- amorphous phase of InGaZnO4 (3 K/ps quench), O atom (bonded to 3 Ga at 1.86 to 2.10 Å), defect-free, quenched sample 1: HSE06 on r²SCAN geometries (remark: such values missed their lab check; a learned potential made the glass) C_Q(¹⁷O) 4.99 MHz
- amorphous phase of In-Ga-Zn-O with 3:2:1 cation stoichiometry, O atom (bonded to 1 In, 1 Ga and 1 Zn; 3.03 Å from the defect) at interstitial H (charge -1; as H on metal; nearest metals In at 1.7 Å, In at 2.0 Å, Ga at 2.6 Å, Ga at 2.7 Å and Ga at 3.5 Å): HSE06 on r²SCAN geometries (remark: such values missed their lab check; a learned potential made the glass; usually not the lowest form at this charge) C_Q(¹⁷O) -3.89 MHz